DFT results

amorphous Si45N21C18H16 at 2.093 g/cm³ / r2SCAN+rVV10 (remark: a learned potential made the glass; this method failed its lab check; its conductivities tend to be low) / Allen-Feldman thermal conductivity at 100 K: 0.316 W/(m K) / Allen-Feldman thermal conductivity at 150 K: 0.473 W/(m K) / Allen-Feldman thermal conductivity at 200 K: 0.585 W/(m K) / Allen-Feldman thermal conductivity at 250 K: 0.664 W/(m K) / Allen-Feldman thermal conductivity at 400 K: 0.797 W/(m K) / Allen-Feldman thermal conductivity at 500 K: 0.841 W/(m K)
non-crystalline In0.38Sn0.34W0.18Si0.1O1.99 / r2SCAN+rVV10 (remark: a learned potential made the glass; this method failed its lab check; its conductivities tend to be low) / Allen-Feldman thermal conductivity at 100 K: 0.364 W/(m K) / Allen-Feldman thermal conductivity at 150 K: 0.473 W/(m K) / Allen-Feldman thermal conductivity at 200 K: 0.546 W/(m K) / Allen-Feldman thermal conductivity at 250 K: 0.597 W/(m K) / Allen-Feldman thermal conductivity at 400 K: 0.678 W/(m K) / Allen-Feldman thermal conductivity at 500 K: 0.704 W/(m K)